Computed values

Task: estimate the DFT-r2SCAN result for CrPd₂Ni₃P₃ (Amm2, no. 38).
Answer: mean bond length at the Cr site for 11-fold coordination 2.625 angstrom